| formula | space group | method | effective mass of electrons [m_e] |
|---|---|---|---|
| Ca2ZrSnO6 | P4/mmm | DFT-LDA | 0.37 |